Compound	Symmetry	Case	Functional	Remark	Electron affinity [eV]
Bi₂Sb₂Se₃Te₃	Pm	nanosheet, 1 layer	PBEsol+D3	doubtful	4.89